elemental silicon-I, nearest-neighbor S(Si)–N(i) pair, charge 0, spin 1/2, about Cs symmetry, nucleus: S with 3 Si at 2.30 to 2.34 Å, part of the defect, 2.34 Å from the atom with the most spin | r²SCAN on HSE06 geometries (remark: the cell is far too small for this state; the isotropic part lacks core polarization) | ³³S Fermi contact hyperfine coupling 142 MHz | dipolar part T of the ³³S hyperfine tensor (A∥ = A_iso + 2T) 3.02 MHz
alpha-quartz GeO2 (space group P3121), S on O's site, charge +1, spin 1/2, about C1 symmetry, nucleus: S with 2 Ge at 2.26 to 2.28 Å, part of the defect and with the most spin | PBEsol on HSE06 geometries (remark: a lower, rearranged state exists; the isotropic part lacks core polarization) | ³³S Fermi contact hyperfine coupling 17.4 MHz | dipolar part T of the ³³S hyperfine tensor (A∥ = A_iso + 2T) 69.8 MHz
germanium-I, nearest-neighbor S(Ge)–Si(Ge) pair, at the measured lattice, charge +1, spin 1/2, about Cs symmetry, nucleus: S with 1 Si at 2.26 Å and 2 Ge at 2.45 Å, part of the defect, 2.97 Å from the atom with the most spin | DD-PBE0 on HSE06 geometries (remark: the isotropic part lacks core polarization) | ³³S Fermi contact hyperfine coupling 125 MHz | dipolar part T of the ³³S hyperfine tensor (A∥ = A_iso + 2T) 6.68 MHz
monoclinic HfO2 (space group P21/c), S on O's site next to Sr on Hf's site, charge +1, spin 1/2, on the O site with 3 Hf at a mean 2.08 Å, about C1 symmetry, nucleus: S with 2 O at 1.66 to 2.03 Å, 3 Hf at 2.49 to 3.31 Å and 1 Sr at 2.74 Å, part of the defect and with the most spin | PBEsol on HSE06 geometries (remark: this charge is never the stable one; the isotropic part lacks core polarization) | ³³S Fermi contact hyperfine coupling 186 MHz | dipolar part T of the ³³S hyperfine tensor (A∥ = A_iso + 2T) 45.6 MHz
2H-aluminium nitride, nearest-neighbor S(N)–Vac(N) pair, charge +1, spin 1/2, about C1 symmetry, nucleus: S with 4 Al at 2.21 to 2.27 Å, part of the defect, 2.27 Å from the atom with the most spin | r²SCAN on HSE06 geometries (remark: the isotropic part lacks core polarization) | ³³S Fermi contact hyperfine coupling 1.68 MHz | dipolar part T of the ³³S hyperfine tensor (A∥ = A_iso + 2T) 0.16 MHz